Crystal & Symmetry & Functional & Remark & Enthalpy of formation [eV/atom] \\
\hline
MgGa2SnN4 & I-42m & GGA-PBEsol & - & -0.47 \\
MgHg$_{4}$S$_{3}$Te$_{2}$ & R3m & LDA & - & -0.31 \\
TiTaWRu & P4mm & MACE-MPA-0 (machine-learned potential) & - & -0.36 \\
BaGa$_{3}$Cd & I4mm & r²SCAN & - & -0.42 \\
Au3Si & I4/mcm & RPA@r2SCAN & doubtful: it includes the strain energy of another functional's geometry & 0.21 \\
Hf$_{2}$TaC$_{3}$ & I4/mmm & GGA-PBEsol & - & -0.92 \\
CaBeZn$_{2}$S$_{4}$ & P3m1 & LDA & - & -1.12 \\
La2Al2Se & R-3m & r²SCAN & - & -1.24 \\
Ta2Ni3Ir & R-3m & r2SCAN+rVV10 & - & -0.34 \\
SrAg2S2 & I41/amd & GGA-PBEsol & - & -0.90 \\
CGe$_{12}$Si$_{3}$ & P3m1 & LDA & - & 0.19 \\
Mg$_{2}$Zn$_{2}$S$_{3}$Te & Cmmm & r²SCAN & - & -0.98 \\